We ran HSE06 on Si hopping along Si⁴⁺-O-Si⁴⁺ in amorphous SiO2 with an oxygen vacancy (across 3: Si-O-Si 118°) (remark: the structure didn't stay intact) and found that its energy change in the hop is 3.19 eV.

We ran r2SCAN (VASP, relaxed, arrangements: 3) on B hopping along Si⁰-Si³⁺-O at a Si(110)/SiO2 interface, model E (entry 2: Si-Si 2.30 Å, Si-O-Si 121°) with charge +1 and found that its energy change in the hop is 0.400 eV.